DFT results

Crystal & Space group & Method & Remark & Result \\
\hline
Y2Se3 & P-3m1 & DFT (PBEsol) & without LO-TO splitting & maximum zone-center phonon frequency (no LO-TO splitting) 206 1/cm \\
Li$_{3}$NbSe$_{2}$Te$_{2}$ & #35 & DFT (PBEsol) & - & static k value 5.0 \\